DFT results

r2SCAN+rVV10 predicts that the (10-13) surface of SbTeBr [P3m1] has a surface energy of 0.30 J/m². DFT (r2SCAN) predicts that Ni1 Zn4 Zr1 [Pmma] has a density of 7.68 g/cm³, an energy above competing phases of 25 meV/atom, a cohesive energy of 2.99 eV/atom and a states at Fermi level of 0.47 per eV per atom. DFT (r2SCAN) predicts that O4 Sc1 Y1 [Cm] has a volume of 11.7 Å³ per atom. DFT (r2SCAN) predicts that the (111) surface of Cd1 Co1 Gd4 [F4̄3m] has a surface energy of 0.98 J/m². DFT (r2SCAN) predicts that the (011) surface of Pt3 Ta1 [Pmmn] has a surface energy of 2.40 J/m². DFT (r2SCAN) predicts that the (104) surface of Au4 Cu3 Pd1 [P4/mmm] has a surface energy of 1.16 J/m². DFT (r2SCAN) predicts that the (213̄0) surface of Si1 Sn3 Zr5 [P6₃/mcm] has a surface energy of 1.62 J/m². DFT (r2SCAN) gives Ti4TaB6 [Amm2] a formation energy of -0.96 eV per atom. DFT (r2SCAN) predicts that Ga1 O3 Si1 [P1] has a volume of 14.9 Å³ per atom. the RPA on formation and cohesion (on r2SCAN's orbitals) predicts that In1 Ti2 Zn2 [Cmmm] (remark: from hcp Ti and fcc In) has a formation energy by the RPA of -0.21 eV per atom. hybrid DFT (HSE06) predicts that Mg6GeO8 [Fm-3m] has a formation energy of -2.61 eV per atom. DFT (r2SCAN) gives Ag6 F12 Si1 [R3̄] a formation energy of -1.83 eV per atom. DFT (r2SCAN) gives H1 O1 Rb1 [Cmc2₁] a density of 3.61 g/cm³, an energy above competing phases of -194 meV/atom and a cohesive energy of 3.38 eV/atom. In the lab, H1 O1 Rb1 (P21/m) shows a density of 3.2 g/cm³ (298 K). r2SCAN+DMFT at 600 K gives W2N3 [Cm] a magnetic ions' share of the states at the poorer edge of the gap by DMFT, taken as 0 if there is no gap or a wide band sets it of 0.00 %. DFT (r2SCAN) predicts that Co2 Mg3 Tb4 [P2/m] (remark: 4f moments left out) has a largest atomic moment of 1.23 μB, a magnetisation of 0.00 T, a size of the spin polarisation at Fermi level of 0.00 % and a lead of parallel spins over the best other order of -6 meV per magnetic atom. r2SCAN+U gives La5 Mo4 O16 [P1] a bulk modulus of 139 GPa. DFT (r2SCAN) predicts that MoSi2-type Ti₂Pd [I4/mmm] has a shear modulus of 65 GPa and a Young's modulus of 172 GPa. DFT (r2SCAN) gives Mg5 S4 Se1 [C2/m] a bulk modulus of 76 GPa. r2SCAN+U predicts that La2 Li1 Mo1 O6 [P2₁/c] has a net magnetic moment of 0.10 μB per atom. r2SCAN+U gives honeycomb-ordered Na₃Ni₂SbO₆ a bulk modulus of 119 GPa. DFT (r2SCAN) gives CuAl2AsSe2 [I-4m2] a formation energy of -0.70 eV per atom. DFT (r2SCAN) gives Be2 K2 Na4 O5 [P4₂/mnm] a net magnetic moment of 0.00 μB per atom. the RPA on the volume (on r2SCAN's orbitals) predicts that H1 Li1 O6 P2 [C2/c] has a volume by the RPA of 11.58 Å³ per atom. hybrid DFT (HSE06) predicts that tetragonal SiS2 [I-42d] has a computed least direct gap of 4.15 eV.